Simulation summary

Mg₄N₈Ti₃V (R3̄m) was studied in DFT-PBEsol, where its calculated density equals 4.41 g/cm^3, its ΔE vs. competing phases equals 16 meV/atom and its N(E_F) equals 0.21 per eV per atom.
AuBGe₂O₆ (C2/c) was studied in DFT-r2SCAN, where its calculated density equals 6.29 g/cm^3, its ΔE vs. competing phases equals 81 meV/atom and its cohesive energy of the solid equals 5.10 eV atom⁻¹.
Within DFT-r2SCAN, AuPdPt₂ (Pmmn) is found to have a calculated density of 18.35 g/cm^3, a ΔE vs. competing phases of 26 meV/atom, a cohesive energy of the solid of 4.75 eV atom⁻¹ and a N(E_F) of 1.27 per eV per atom.
O₅Sr₃Zn₂ (C2) was studied in DFT-r2SCAN, where its calculated density equals 5.10 g/cm^3 and its cohesive energy of the solid equals 4.67 eV atom⁻¹.
Within DFT-r2SCAN, Co₂HMnO₆ (P1) is found to have a calculated density of 4.66 g/cm^3, a ΔE vs. competing phases of 62 meV/atom and a cohesive energy of the solid of 4.58 eV atom⁻¹.
BiIn₂O₅ (P1) was studied in r²SCAN+rVV10, where its calculated density equals 7.96 g/cm^3 and its cohesive energy of the solid equals 4.32 eV atom⁻¹.
Within DFT-r2SCAN, LiNi₂O₄ (Fd3̄m) is found to have a calculated density of 4.87 g/cm^3, a ΔE vs. competing phases of 20 meV/atom, a cohesive energy of the solid of 4.50 eV atom⁻¹ and a N(E_F) of 0.47 per eV per atom.
Within DFT-r2SCAN, GaO₄P (Cmcm) (spin-restricted) is found to have a calculated density of 4.14 g/cm^3 and a cohesive energy of the solid of 5.16 eV atom⁻¹. As measured, GaO4P (trigonal (quartz form), P3121) has a density of 3.54 g/cm³ (X-ray density).
CrHfO₅ (C2) was studied in r²SCAN+rVV10, where its calculated density equals 5.78 g/cm^3, its ΔE vs. competing phases equals 41 meV/atom and its cohesive energy of the solid equals 6.11 eV atom⁻¹.
Ag₂Cu₂O₅Se (P4/mbm) was studied in r²SCAN+rVV10, where its calculated density equals 7.20 g/cm^3, its ΔE vs. competing phases equals 339 meV/atom, its cohesive energy of the solid equals 3.49 eV atom⁻¹ and its N(E_F) equals 0.34 per eV per atom.
Within r²SCAN+rVV10, Ge₂Sc₂Te₅ (C2/m) is found to have a calculated density of 5.60 g/cm^3, a ΔE vs. competing phases of 52 meV/atom and a cohesive energy of the solid of 4.01 eV atom⁻¹.
Within DFT-r2SCAN, Ca₂La₂O₅ (Cmcm) is found to have a calculated density of 5.14 g/cm^3, a ΔE vs. competing phases of 85 meV/atom and a cohesive energy of the solid of 6.31 eV atom⁻¹.